DFT (r2SCAN) predicts that Ge3 Pd3 Ta1 Ti2 (space group Amm2) (remark: doubtful) has a λe-ph of 0.292 and an electronic mean free path at T = 300 K of 3.687 nm.
OFR2 predicts that Al6 Pd1 Y2 (space group P-3m1) has an average volume per atom of 18.7 Å^3/atom.